DFT results

Hf$_{2}$CO (R$\bar{3}$m) was studied in r2SCAN, where its DOS within ~0.2 eV of E$_{F}$ equals 0.247 states/eV per atom and its average v$_{F}$ equals 7.508 10⁵ m/s.